Computed values

1. reaction of adsorbed Al(CH3)2 with adsorbed ZrCl4 to adsorbed Al(CH3)2Cl and adsorbed ZrCl3 on Al-terminated D0₂₃-ZrAl3(110): rev-vdW-DF2 (remark: this method missed its lab check) energy barrier measured from the isolated adsorbed reactants 0.84 eV
2. the reaction Co(CH2CHCH2)(CO)3* + O* → Co(CH2CHCH2)(CO)2* + CO2* on Co(0001): r2SCAN+rVV10//rev-vdW-DF2 (remark: the same calculation in rev-vdW-DF2 missed its lab check; a ligand is bound by another atom than usual; its magnetic state may differ from rev-vdW-DF2's; the saddle is only one stage's, and another may be higher; DFT didn't follow the whole path) energy barrier measured from the isolated adsorbed reactants 1.14 eV
3. the reaction AlCl3* + CuI* → AlCl3I* + Cu* on Al/Cu-terminated θ-CuAl2(101): r2SCAN+rVV10//rev-vdW-DF2 (remark: the same calculation in rev-vdW-DF2 missed its lab check; only an estimate, as no saddle converged; further bonds break past the saddle) energy barrier measured from the isolated adsorbed reactants 1.01 eV
4. the reaction RhCl(CO)2* + Al* → Rh(CO)2* + AlCl* on Rh(100): optB88-vdW//rev-vdW-DF2 (remark: the same calculation in rev-vdW-DF2 missed its lab check) energy barrier measured from the isolated adsorbed reactants 0.15 eV
5. ALD surface step MoO2I2* + B* → MoO2I* + BI* on Mo(110) with 23.2 nm⁻² of preadsorbed B, lateral cell area: 1.12 nm²: rev-vdW-DF2 (remark: this method missed its lab check on clean surfaces' barriers; the path may rise further; only an estimate, as no saddle converged) energy barrier measured from the isolated adsorbed reactants 0.72 eV
6. Langmuir–Hinshelwood step NbF5* + H* → NbF4* + HF* on H-precovered (9.8 H per nm²), Si-terminated NbSi2(10-12), lateral cell area: 1.53 nm²: rev-vdW-DF2 (remark: this method missed its lab check on clean surfaces' barriers; it may split as it lands; the surface itself rearranges; the layer rearranges into a higher form than its reference, and a lower one may exist; the barrier may be too low, as DFT didn't follow the whole path; DFT didn't follow the whole path) energy barrier measured from the isolated adsorbed reactants 1.91 eV
7. reaction SiH4* + F* → SiH3* + HF* on Si-terminated PtSi(011) (axes b < a < c) precovered with 5.1 F per nm², lateral cell area: 1.58 nm²: r2SCAN+rVV10//rev-vdW-DF2 (remark: the same calculation in rev-vdW-DF2 missed its lab check on clean surfaces' barriers; it may split as it lands; the surface itself rearranges; the barrier may be too high, as the path starts above the reactants' lowest state) energy barrier measured from the isolated adsorbed reactants 2.07 eV
8. elementary step CHCHCHCHCH* + O* → CHCHCHCHC* + OH* on Pt(111): r2SCAN+rVV10//rev-vdW-DF2 (remark: the same calculation in rev-vdW-DF2 missed its lab check) energy barrier measured from the isolated adsorbed reactants 1.41 eV